Calculated properties

r²SCAN+rVV10 gives Cs2MnTiSe4 (No. 70) (T = 300 K) a lattice contribution to the thermal conductivity parallel to a of 1.2 W m⁻¹ K⁻¹, a phonon thermal conductivity along b of 0.42 W m⁻¹ K⁻¹ and a lattice thermal conductivity κl in the c direction of 0.26 W m⁻¹ K⁻¹. r²SCAN predicts that Sr2Zn2As3 (C2/m) (at 300 K) has a lattice thermal conductivity (kL) of 2.2 W m⁻¹ K⁻¹, an isotopically pure lattice thermal conductivity of 2.2 W m⁻¹ K⁻¹, a lattice thermal conductivity including grain-boundary scattering (100 nm grains) of 1.7 W m⁻¹ K⁻¹, a phonon thermal diffusivity of 1.3 mm²/s, an isochoric volumetric heat capacity of 1.66 MJ/(m³ K) and a Cv-weighted anharmonic phonon linewidth as % of frequency of 2.1. r²SCAN gives Ac4O2S3F2 (No. 164) (T = 600 K) a lattice contribution to the thermal conductivity parallel to a of 2.5 W m⁻¹ K⁻¹, a phonon thermal conductivity along b of 2.5 W m⁻¹ K⁻¹ and a lattice thermal conductivity κl in the c direction of 1.4 W m⁻¹ K⁻¹. r²SCAN gives Y2ScN3 (P-3m1) (at 300 K) a lattice thermal conductivity (kL) of 12 W m⁻¹ K⁻¹, an isotopically pure lattice thermal conductivity of 12 W m⁻¹ K⁻¹, a lattice thermal conductivity including grain-boundary scattering (100 nm grains) of 8.5 W m⁻¹ K⁻¹, a phonon thermal diffusivity of 4.7 mm²/s, an isochoric volumetric heat capacity of 2.49 MJ/(m³ K) and a Cv-weighted anharmonic phonon linewidth as % of frequency of 2.1.